Computed values

According to r2SCAN+rVV10, the SnPd₆Mg₅ (001) surface (P2/m, monoclinic) (19.9 Å slab) has a density of states within about 0.2 eV of the Fermi energy of 0.396 states/eV per atom.
According to MACE-MPA-0+D3(BJ) (machine-learned potential), the LiNbO3-type magnesium metatitanate (112̄0) surface (R3c, rhombohedral) (7.6 Å slab) has a surface energy γ of 1.69 J m⁻².
At the DFT-HSE06 level, the (110) surface of Rb2ReBr6 (Fm-3m) (11.1 Å film) (remark: not the ground state) shows a VBM depth below vacuum of 6.75 eV.
At the DFT-r2SCAN level, a (110) film of EuIn4 (about 9 Å thick, with Sn for the outermost In) shows a work function of 3.80 eV.
According to DFT-r2SCAN, a chromium-on-tantalum substitution (Cr_Ta) in 1T-tantalum(IV) sulfide (P3̄m1, trigonal) (1 of 9 replaced) (remark: doubtful: it includes the strain energy of another functional's geometry) has a substitution energy of 0.61 eV.
At the rVV10 level, neutral antisite antimony on the selenium sublattice (Sb_Se) (6-fold site) in Sb₂Se (P3̄m1, trigonal) (36-atom simulation cell, Sb-rich chemical potentials) shows a defect formation enthalpy ΔHf of 0.48 eV.
At the SevenNet-0 (machine-learned potential) level, Cd₃Mg₂STe₄ (Imm2, orthorhombic) shows a V/N of 33.1 Å³ per atom.
According to PBEsol+DMFT, a molybdenum-on-indium substitution (Mo_In) in w-indium(III) nitride (1 of 18 replaced) has a long-time d-shell moment in the paramagnet (maximum over sites) of 1.616 μ_B and a largest instantaneous d-shell magnetic moment of 2.123 μ_B.
At the DFT-HSE06 level, a zinc-on-silicon substitution (Zn_Si) (9-fold site) in pentatantalum trisilicide (Ta₅Si₃) (Fmmm, orthorhombic) (1 of 12 replaced) (remark: doubtful) shows a substitution energy of 1.28 eV.
According to DFT-HSE06, the Cd₃Mg₂S₃Te₂ (112̄0) surface (R3m, rhombohedral) (8.5 Å slab) has a CBM depth below vacuum of 3.61 eV.
According to DFT-HSE06, the (0001) surface of YbAl2Ge2 (P-3m1) (20.2 Å film) has a computed energy gap of 0.00 eV.
According to PET-MAD-S 1.6 (machine-learned potential), the (101̄0) surface of indium(I) selenide (In₂Se) (P3̄m1, trigonal) (10.5 Å slab) has a surface energy γ of 0.29 J m⁻².